DFT results

1. the gas-phase dissociation La(NH2)(OiPr)2⁻ → La(NH2)(OiPr)⁻ + OiPr: ωB97M-V//ωB97X-D3(BJ) (remark: not checked against measurements) dissociation energy (T = 0 K) 4.49 eV
2. gas-phase dissociation WCl5(py)⁺ → WCl5 + pyridine⁺, py: pyridine: ωB97M-V//ωB97X-D3(BJ) (remark: not checked against measurements; far from the other functionals) dissociation energy (T = 0 K) 2.36 eV
3. gas-phase dissociation CoF(iPr-amd)⁻ → CoF⁻ + iPr-amd, iPr-amd: N,N'-diisopropylacetamidinato: ωB97M-V//ωB97X-D3(BJ) (remark: not checked against measurements) dissociation energy (T = 0 K) 3.36 eV
4. gas-phase dissociation Ti(NHMe)(NMe2)3⁺ → Ti(NMe2)3⁺ + NHMe: ωB97M-V//ωB97X-D3(BJ) (remark: not checked against measurements) dissociation energy (T = 0 K) 2.39 eV
5. the gas-phase dissociation Ti(NMe2)3(SMe)⁻ → Ti(NMe2)2(SMe)⁻ + NMe2: ωB97M-V//ωB97X-D3(BJ) (remark: not checked against measurements) dissociation energy (T = 0 K) 3.60 eV
6. gas-phase dissociation Co(CO)(NO)(thf)⁺ → Co(CO)(NO)⁺ + THF, thf: tetrahydrofuran: ωB97M-V//ωB97X-D3(BJ) (remark: not checked against measurements; spin-contaminated) dissociation energy (T = 0 K) 1.92 eV
7. dissociation of WCl5(NiPr2)⁺ into WCl5⁺ and NiPr2 in the gas phase: ωB97M-V//ωB97X-D3(BJ) (remark: not checked against measurements; the ion is at best metastable) dissociation energy (T = 0 K) 1.98 eV
8. the gas-phase dissociation Hf(vinyl)(NMe2)3⁺ → Hf(vinyl)(NMe2)2⁺ + NMe2: ωB97M-V//ωB97X-D3(BJ) (remark: not checked against measurements) dissociation energy (T = 0 K) 2.44 eV
9. gas-phase dissociation TeH(OtBu)⁻ → TeH + OtBu⁻: ωB97M-V//ωB97X-D3(BJ) (remark: not checked against measurements) dissociation energy (T = 0 K) 1.01 eV
10. gas-phase dissociation SeMe(OSiMe3)⁻ → SeMe + OSiMe3⁻: ωB97M-V//ωB97X-D3(BJ) (remark: not checked against measurements) dissociation energy (T = 0 K) 0.59 eV
11. gas-phase dissociation La(OEt)3⁺ → La(OEt)2⁺ + OEt: ωB97M-V//ωB97X-D3(BJ) (remark: not checked against measurements; a structure keeps a stray imaginary mode) dissociation energy (T = 0 K) 1.23 eV
12. gas-phase dissociation TiCl3(dmp)⁺ → TiCl2(dmp) + Cl⁺, dmp: 3-dimethylaminopropyl: ωB97M-V//ωB97X-D3(BJ) (remark: not checked against measurements; the ion is at best metastable) dissociation energy (T = 0 K) 8.27 eV
13. gas-phase dissociation SiMe2(NMe2)2⁺ → SiMe2(NMe2) + NMe2⁺ (rearranged): ωB97M-V//ωB97X-D3(BJ) (remark: not checked against measurements) dissociation energy (T = 0 K) 2.60 eV
14. gas-phase dissociation MnCp(CO)(NCMe)⁻ (rearranged) → MnCp(CO)⁻ + MeCN, NCMe: acetonitrile: ωB97M-V//ωB97X-D3(BJ) (remark: not checked against measurements; a ground state's spin is unsure; the ion may have a lower form; spin-contaminated) dissociation energy (T = 0 K) 0.96 eV
15. gas-phase dissociation AlCl2(hmds)⁻ → AlCl2⁻ + hmds, hmds: bis(trimethylsilyl)amido: ωB97M-V//ωB97X-D3(BJ) (remark: not checked against measurements) dissociation energy (T = 0 K) 3.23 eV
16. gas-phase dissociation YH(tBu)2⁻ (rearranged) → Y(tBu)2 + H⁻: ωB97M-V//ωB97X-D3(BJ) (remark: not checked against measurements) dissociation energy (T = 0 K) 2.91 eV
17. gas-phase dissociation TePhCl⁺ → TeCl⁺ + Ph: ωB97M-V//ωB97X-D3(BJ) (remark: not checked against measurements) dissociation energy (T = 0 K) 3.63 eV